* AgIn3Sn2 (Cmmm): r2SCAN meta-GGA optical absorption per unit volume of a small spherical particle in water between 400 and 700 nm 4.2 μm²/μm³, optical absorption per unit volume of a small spherical particle in water between 700 and 1350 nm 1.3 μm²/μm³
* HfZrAs (P-62m): r2SCAN meta-GGA optical absorption per unit volume of a small spherical particle in water between 400 and 700 nm 17 μm²/μm³, optical absorption per unit volume of a small spherical particle in water between 700 and 1350 nm 3.3 μm²/μm³
* Pd3PtB (Immm): r2SCAN meta-GGA optical absorption per unit volume of a small spherical particle in water between 400 and 700 nm 21 μm²/μm³, optical absorption per unit volume of a small spherical particle in water between 700 and 1350 nm 4.6 μm²/μm³
* MnRuZn2 (I4/mmm): r2SCAN meta-GGA optical absorption per unit volume of a small spherical particle in water between 400 and 700 nm 13 μm²/μm³, optical absorption per unit volume of a small spherical particle in water between 700 and 1350 nm 6.5 μm²/μm³
* ZrIrAl (Amm2): r2SCAN meta-GGA optical absorption per unit volume of a small spherical particle in water between 400 and 700 nm 14 μm²/μm³, optical absorption per unit volume of a small spherical particle in water between 700 and 1350 nm 4.5 μm²/μm³
* WRhB (Cmcm): r2SCAN meta-GGA optical absorption per unit volume of a small spherical particle in water between 400 and 700 nm 10 μm²/μm³, optical absorption per unit volume of a small spherical particle in water between 700 and 1350 nm 3.0 μm²/μm³
* Ag4Al3 (C2/m): r2SCAN meta-GGA optical absorption per unit volume of a small spherical particle in water between 400 and 700 nm 12 μm²/μm³, optical absorption per unit volume of a small spherical particle in water between 700 and 1350 nm 2.6 μm²/μm³
* Sn3As (Pmm2): r2SCAN+rVV10 optical absorption per unit volume of a small spherical particle in water between 400 and 700 nm 8.9 μm²/μm³, optical absorption per unit volume of a small spherical particle in water between 700 and 1350 nm 2.2 μm²/μm³
* Ti4Co3Rh (R-3m): r2SCAN meta-GGA optical absorption per unit volume of a small spherical particle in water between 400 and 700 nm 8.3 μm²/μm³, optical absorption per unit volume of a small spherical particle in water between 700 and 1350 nm 5.8 μm²/μm³
* BaAgGa2Al (I-4m2): r2SCAN meta-GGA optical absorption per unit volume of a small spherical particle in water between 400 and 700 nm 15 μm²/μm³, optical absorption per unit volume of a small spherical particle in water between 700 and 1350 nm 7.6 μm²/μm³
* Ti3CPN (P-3m1): r2SCAN meta-GGA optical absorption per unit volume of a small spherical particle in water between 400 and 700 nm 18 μm²/μm³, optical absorption per unit volume of a small spherical particle in water between 700 and 1350 nm 4.4 μm²/μm³
* Ni2ZnP (Pnma): r2SCAN meta-GGA optical absorption per unit volume of a small spherical particle in water between 400 and 700 nm 15 μm²/μm³, optical absorption per unit volume of a small spherical particle in water between 700 and 1350 nm 6.3 μm²/μm³
* PtCuGa (P3m1): r2SCAN meta-GGA optical absorption per unit volume of a small spherical particle in water between 400 and 700 nm 21 μm²/μm³, optical absorption per unit volume of a small spherical particle in water between 700 and 1350 nm 4.9 μm²/μm³
* Sr4MgZn2 (R-3m): r2SCAN meta-GGA optical absorption per unit volume of a small spherical particle in water between 400 and 700 nm 38 μm²/μm³, optical absorption per unit volume of a small spherical particle in water between 700 and 1350 nm 8.8 μm²/μm³
* Sc4Pd2ZnGa (R-3m): r2SCAN meta-GGA optical absorption per unit volume of a small spherical particle in water between 400 and 700 nm 21 μm²/μm³, optical absorption per unit volume of a small spherical particle in water between 700 and 1350 nm 12 μm²/μm³
* Sr2CaLaSe4 (P2/m): r2SCAN+rVV10 optical absorption per unit volume of a small spherical particle in water between 400 and 700 nm 2.3 μm²/μm³, optical absorption per unit volume of a small spherical particle in water between 700 and 1350 nm 21 μm²/μm³
* Ag4Se2F (Cmcm): r2SCAN meta-GGA optical absorption per unit volume of a small spherical particle in water between 400 and 700 nm 11 μm²/μm³, optical absorption per unit volume of a small spherical particle in water between 700 and 1350 nm 13 μm²/μm³
* Er4Rh7Ge6 (Im-3m): r2SCAN meta-GGA optical absorption per unit volume of a small spherical particle in water between 400 and 700 nm 13 μm²/μm³, optical absorption per unit volume of a small spherical particle in water between 700 and 1350 nm 4.1 μm²/μm³
* BaBiAs2 (C2/m): r2SCAN+rVV10 optical absorption per unit volume of a small spherical particle in water between 400 and 700 nm 12 μm²/μm³, optical absorption per unit volume of a small spherical particle in water between 700 and 1350 nm 3.1 μm²/μm³
* PdPt2B (Imma): r2SCAN meta-GGA optical absorption per unit volume of a small spherical particle in water between 400 and 700 nm 17 μm²/μm³, optical absorption per unit volume of a small spherical particle in water between 700 and 1350 nm 5.0 μm²/μm³
* Sr2Mg6RhIr (Fm-3m): r2SCAN meta-GGA optical absorption per unit volume of a small spherical particle in water between 400 and 700 nm 17 μm²/μm³, optical absorption per unit volume of a small spherical particle in water between 700 and 1350 nm 14 μm²/μm³
* Au8Si (I4/mmm): r2SCAN meta-GGA optical absorption per unit volume of a small spherical particle in water between 400 and 700 nm 25 μm²/μm³, optical absorption per unit volume of a small spherical particle in water between 700 and 1350 nm 2.3 μm²/μm³
* Ta2FeAl3 (P63/mmc): r2SCAN meta-GGA optical absorption per unit volume of a small spherical particle in water between 400 and 700 nm 12 μm²/μm³, optical absorption per unit volume of a small spherical particle in water between 700 and 1350 nm 4.9 μm²/μm³
* Sc8C4O (R-3m): r2SCAN meta-GGA optical absorption per unit volume of a small spherical particle in water between 400 and 700 nm 18 μm²/μm³, optical absorption per unit volume of a small spherical particle in water between 700 and 1350 nm 5.3 μm²/μm³